First-principles data

Q: What does DFT-HSE06 give for N on O's site next to interstitial H in β-Ga2O3 (C2/m) (charge +1, spin 1/2, on the O site with 3 Ga at a mean 1.87 Å, about C1 symmetry, nucleus: O with 3 Ga at 1.84 to 1.94 Å, 2.95 Å from the atom with the most spin) (remark: this charge is never the stable one)?
A: The net p spin on the atom (in its PAW sphere) is 0.020 electrons.